First-principles data

Compound	Case	Theory	Remark	Result
w-ZnO with 4.17% Y and 2.08% compensating vacancies on the cation sublattice	σ = 0, monodomain, single SQS configuration, Zn45Y2O48	DFT (LDA)	the same calculation in r2SCAN+rVV10 missed its lab check	piezoelectric strain coefficient d33 12.1 pm/V; piezoelectric strain coefficient d31 -5.8 pm/V; piezoelectric strain coefficient d15 -12.7 pm/V; d33,f piezo coefficient of a clamped thin film (c-axis direction) 6.33 pm/V
a-HfO2 with each replaced O exchanged for 2 Cl, 0.8 per nm², starting from the bare surface	recoil ejection of Cl from the surface, PKA: Cl with 2 Cl–Hf bonds to the surface, depth from topmost atom: 0.44 Å, direction: outward normal, cell: 1.19 nm², temperature: 0 K	DFT-r2SCAN	not checked against measurements; a learned potential made the glass	E_removal (neutral Cl to infinite separation, unrelaxed) 5.77 eV